Simulation summary

Calculations on a Mg atom (in C5H5MgO3; bonded to C, and to 4 O of the surface) of the adsorbed product of the step O-Mg(C5H5)* + O3 → O-Mg(C5H5O3)* (earlier: MgCp2 binds at O-H and loses Cp as CpH) on SiO2(101) (α-cristobalite, single SiOH: 4.9 nm⁻²) (surface coverage 0.61 nm⁻²) with HSE06 ΔSCF on r2SCAN+rVV10 geometries (remark: not checked against measurements; the product may have lower forms) yield a Mg 2p3/2 binding-energy shift from the gas-phase MgCp2 reference (Mg bonded to 10 C) of -0.65 eV.